Calculated properties

amorphous MoO3, OH coverage 4.1 nm⁻² (native MoOx model), bis(cyclopentadienyl)ruthenium adsorbed, 1.46 nm² cell by transition-state theory on HSE06-D3(BJ)//r²SCAN+rVV10 (remark: not checked against measurements; a structure isn't fully relaxed; an electron probably moves on adsorption; its electronic state is in doubt; one patch of a glass that a learned potential made; the adsorbed molecule is an ion) => Arrhenius activation energy of molecular desorption at 250 °C 1.24 eV, log10 of the rate constant for non-dissociative desorption in s⁻¹ at 150 °C 1.0, log10 of the rate constant for non-dissociative desorption in s⁻¹ at 250 °C 3.9, log10 of the rate constant for non-dissociative desorption in s⁻¹ at 350 °C 5.8, log10 of the rate constant for non-dissociative desorption in s⁻¹ at 450 °C 7.1
bare Ru(0001) slab, RuO4 adsorbed on a full inhibitor layer of (dimethylamino)dimethyl(octyl)silane (bound by SiMe2(nOct)(NMe2) → SiC12H28N* + ½ H2; 1.9 per nm²), 1.57 nm² cell by transition-state theory on r²SCAN+rVV10 (remark: not checked against measurements; the adsorbed precursor is ionized, so this holds only at about one per cell; the inhibitors move aside, over an unknown barrier; with estimated vibrations) => Arrhenius activation energy of molecular desorption at 250 °C 1.07 eV, log10 of the prefactor of molecular desorption in s⁻¹ at 250 °C 15.4, log10 of the rate constant for non-dissociative desorption in s⁻¹ at 150 °C 2.6, log10 of the rate constant for non-dissociative desorption in s⁻¹ at 250 °C 5.1, log10 of the rate constant for non-dissociative desorption in s⁻¹ at 350 °C 6.7
methylated amorphous SiO2 (a model of SiOCH), with 2.8 Si-CH3 and 1.4 OH per nm², carrying the product of Mo(CO)6 → Mo(CO)5* + CO, H2 adsorbed, 1.45 nm² cell by transition-state theory on ωB97M-V//r²SCAN+rVV10 (remark: not checked against measurements; one patch of a glass that a learned potential made; the slab may have a lower form) => Arrhenius activation energy of molecular desorption at 250 °C 0.02 eV, log10 of the rate constant for non-dissociative desorption in s⁻¹ at 150 °C 12.3, log10 of the rate constant for non-dissociative desorption in s⁻¹ at 250 °C 12.3, log10 of the rate constant for non-dissociative desorption in s⁻¹ at 350 °C 12.3, log10 of the rate constant for non-dissociative desorption in s⁻¹ at 450 °C 12.3
amorphous HfO2 surface with 6.7 F atoms per nm², tricarbonyl(trimethylenemethane)ruthenium adsorbed, 1.19 nm² cell by transition-state theory on rev-vdW-DF2//r²SCAN+rVV10 (remark: not checked against measurements; one patch of a glass that a learned potential made; the slab has a lower form) => Arrhenius activation energy of molecular desorption at 250 °C 0.69 eV, log10 of the rate constant for non-dissociative desorption in s⁻¹ at 150 °C 9.4, log10 of the rate constant for non-dissociative desorption in s⁻¹ at 250 °C 11.0, log10 of the rate constant for non-dissociative desorption in s⁻¹ at 350 °C 12.1, log10 of the rate constant for non-dissociative desorption in s⁻¹ at 450 °C 12.8
bare CoSi2(111), ending in a Si-Co-Si trilayer, MoCl5 adsorbed on a full inhibitor layer of (dimethylamino)trimethylsilane (bound by SiMe3(NMe2) → SiC5H14N* + H*; 2.7 per nm²), 1.10 nm² cell by transition-state theory on rev-vdW-DF2//r²SCAN+rVV10 (remark: not checked against measurements; the adsorbed precursor is ionized, so this holds only at about one per cell; with estimated vibrations) => Arrhenius activation energy of molecular desorption at 400 °C 0.88 eV, log10 of the rate constant for non-dissociative desorption in s⁻¹ at 250 °C 8.3, log10 of the rate constant for non-dissociative desorption in s⁻¹ at 400 °C 10.2, log10 of the rate constant for non-dissociative desorption in s⁻¹ at 550 °C 11.4
amorphous WO3 with 4.1 OH per nm² (a model of tungsten's native oxide), carrying the product of O-H* + Ru(dmpd)2 → O-Ru(dmpd)* + Hdmpd, H2 adsorbed, 1.46 nm² cell by transition-state theory on optB88-vdW//r²SCAN+rVV10 (remark: not checked against measurements; one patch of a glass that a learned potential made; the precursor's own reaction is doubtful) => Arrhenius activation energy of molecular desorption at 250 °C 0.30 eV, log10 of the rate constant for non-dissociative desorption in s⁻¹ at 150 °C 12.0, log10 of the rate constant for non-dissociative desorption in s⁻¹ at 250 °C 12.7
bare Cu(111), RuO4 adsorbed on a full inhibitor layer of octylphosphonic acid (bound by OctPO3H2 → PC8H18O3* + ½ H2; 5.4 per nm²), less one molecule per cell,, 1.48 nm² cell by transition-state theory on rev-vdW-DF2//r²SCAN+rVV10 (remark: not checked against measurements; it binds more strongly between the inhibitors; the reference layer relaxed to a lower form; with estimated vibrations) => Arrhenius activation energy of molecular desorption at 250 °C 0.34 eV, log10 of the rate constant for non-dissociative desorption in s⁻¹ at 150 °C 11.4, log10 of the rate constant for non-dissociative desorption in s⁻¹ at 250 °C 12.2, log10 of the rate constant for non-dissociative desorption in s⁻¹ at 350 °C 12.7
disordered RuO2 layer on Ru(0001), with 3.8 OH per nm² (a model of ruthenium's native oxide), dicarbonyl(cyclopentadienyl)(ethyl)ruthenium adsorbed, 1.57 nm² cell by transition-state theory on rev-vdW-DF2//r²SCAN+rVV10 (remark: not checked against measurements; its electronic state is in doubt; one patch of a glass that a learned potential made) => Arrhenius activation energy of molecular desorption at 250 °C 0.71 eV, log10 of the rate constant for non-dissociative desorption in s⁻¹ at 150 °C 9.6, log10 of the rate constant for non-dissociative desorption in s⁻¹ at 250 °C 11.3, log10 of the rate constant for non-dissociative desorption in s⁻¹ at 350 °C 12.4, log10 of the rate constant for non-dissociative desorption in s⁻¹ at 450 °C 13.1
bare Mo(110) slab, MoCl5 adsorbed on a full inhibitor layer of iodoethane (bound by EtI → C2H5* + I*; 2.6 per nm²), 1.54 nm² cell by transition-state theory on rev-vdW-DF2//r²SCAN+rVV10 (remark: not checked against measurements; the inhibitors move aside, over an unknown barrier; with estimated vibrations) => Arrhenius activation energy of molecular desorption at 400 °C 3.70 eV, log10 of the rate constant for non-dissociative desorption in s⁻¹ at 250 °C -17.6, log10 of the rate constant for non-dissociative desorption in s⁻¹ at 400 °C -9.6, log10 of the rate constant for non-dissociative desorption in s⁻¹ at 550 °C -4.6
bare TiN(100), MoCl5 adsorbed on a full inhibitor layer of diethyl disulfide (bound by Et2S2 → 2 C2H5S*; 2.8 per nm²), 1.78 nm² cell by transition-state theory on optB88-vdW//r²SCAN+rVV10 (remark: not checked against measurements; its electronic state is in doubt; the adsorbed precursor is ionized, so this holds only at about one per cell; with estimated vibrations) => Arrhenius activation energy of molecular desorption at 400 °C 1.30 eV, log10 of the rate constant for non-dissociative desorption in s⁻¹ at 250 °C 4.3, log10 of the rate constant for non-dissociative desorption in s⁻¹ at 400 °C 7.2, log10 of the rate constant for non-dissociative desorption in s⁻¹ at 550 °C 8.9
bare W(110), H2 adsorbed on a full inhibitor layer of aniline (bound by aniline → C6H6N* + ½ H2; 2.7 per nm²), 1.48 nm² cell by transition-state theory on optB88-vdW//r²SCAN+rVV10 (remark: r2SCAN+rVV10 missed its lab check on layers' densities and losses) => Arrhenius activation energy of molecular desorption at 250 °C 0.00 eV, log10 of the rate constant for non-dissociative desorption in s⁻¹ at 150 °C 12.6, log10 of the rate constant for non-dissociative desorption in s⁻¹ at 250 °C 12.6, log10 of the rate constant for non-dissociative desorption in s⁻¹ at 350 °C 12.6, log10 of the rate constant for non-dissociative desorption in s⁻¹ at 450 °C 12.5
amorphous Si3N4 with 4.3 NH2 and 4.3 NH per nm², HfCl4 adsorbed on a full inhibitor layer of (3-aminopropyl)triethoxysilane (bound by APTES → SiC9H22NO3* + H*; 1.7 per nm²), 1.16 nm² cell by transition-state theory on r²SCAN+rVV10 (remark: not checked against measurements; one patch of a glass that a learned potential made; the reference layer relaxed to a lower form; the slab has a lower form; with estimated vibrations) => Arrhenius activation energy of molecular desorption at 250 °C 1.83 eV, log10 of the prefactor of molecular desorption in s⁻¹ at 250 °C 17.1, log10 of the rate constant for non-dissociative desorption in s⁻¹ at 150 °C -4.7, log10 of the rate constant for non-dissociative desorption in s⁻¹ at 250 °C -0.5, log10 of the rate constant for non-dissociative desorption in s⁻¹ at 350 °C 2.3
OH-terminated 4H-SiC(0001) (one OH per surface Si atom), (1-ethyl-1,4-cyclohexadiene)(ethylbenzene)ruthenium adsorbed, 0.98 nm² cell by transition-state theory on optB88-vdW//r²SCAN+rVV10 (remark: not checked against measurements; crowded by its periodic images; on the hexagonally stacked one of this polytype's two terraces) => Arrhenius activation energy of molecular desorption at 250 °C 1.04 eV, log10 of the rate constant for non-dissociative desorption in s⁻¹ at 150 °C 5.7, log10 of the rate constant for non-dissociative desorption in s⁻¹ at 250 °C 8.1, log10 of the rate constant for non-dissociative desorption in s⁻¹ at 350 °C 9.7, log10 of the rate constant for non-dissociative desorption in s⁻¹ at 450 °C 10.8
bare cubic-phase TaN(100) with a distortion, tris(acetylacetonato)ruthenium adsorbed, 1.54 nm² cell by transition-state theory on rev-vdW-DF2//r²SCAN+rVV10 (remark: not checked against measurements; a structure isn't fully relaxed; crowded by its periodic images; its electronic state is in doubt; the adsorbed molecule has a nearly broken bond; the ideal slab's distortion is peculiar to this cell) => Arrhenius activation energy of molecular desorption at 250 °C 6.12 eV, log10 of the rate constant for non-dissociative desorption in s⁻¹ at 150 °C -47.7, log10 of the rate constant for non-dissociative desorption in s⁻¹ at 250 °C -33.8, log10 of the rate constant for non-dissociative desorption in s⁻¹ at 350 °C -24.3, log10 of the rate constant for non-dissociative desorption in s⁻¹ at 450 °C -17.5
bare NiAl(110), MoO2Cl2 adsorbed on a full inhibitor layer of butanethiol (bound by BuSH → C4H9S* + ½ H2; 6.5 per nm²), 0.92 nm² cell by transition-state theory on r²SCAN+rVV10 (remark: not checked against measurements; with estimated vibrations) => Arrhenius activation energy of molecular desorption at 400 °C 0.47 eV, log10 of the prefactor of molecular desorption in s⁻¹ at 400 °C 16.4, log10 of the rate constant for non-dissociative desorption in s⁻¹ at 250 °C 11.8, log10 of the rate constant for non-dissociative desorption in s⁻¹ at 400 °C 12.9
wurtzite CoO(0001) with 5.7 bridging OH per nm² (a model of cobalt's native oxide), carrying the product of RuCp2 → C10H9Ru* + H* (by C-H scission, and then H2O leaves to the gas, taking the surface's OH with it), H2 adsorbed, 1.40 nm² cell by transition-state theory on optB88-vdW//r²SCAN+rVV10 (remark: not checked against measurements; the precursor's own reaction is doubtful; this method nearly closes the oxide's gap) => Arrhenius activation energy of molecular desorption at 250 °C 0.01 eV, log10 of the rate constant for non-dissociative desorption in s⁻¹ at 150 °C 12.9, log10 of the rate constant for non-dissociative desorption in s⁻¹ at 250 °C 13.0, log10 of the rate constant for non-dissociative desorption in s⁻¹ at 350 °C 13.0, log10 of the rate constant for non-dissociative desorption in s⁻¹ at 450 °C 13.0